cubic HgS4Zn3 [P-43m, no. 215] by HSE06 hybrid DFT (remark: doubtful: it includes the strain energy of another functional's geometry) => ΔE_mix vs. F-43m ZnS and F-43m HgS 15.61 meV per atom
tetragonal HgS2Zn [P-4m2, no. 115] by SCAN+rVV10 => ΔE_mix vs. F-43m ZnS and F-43m HgS 16.52 meV per atom
cubic Hg3S4Zn [P-43m, no. 215] by ωB97X (remark: doubtful: it includes the strain energy of another functional's geometry) => ΔE_mix vs. F-43m ZnS and F-43m HgS 11.26 meV per atom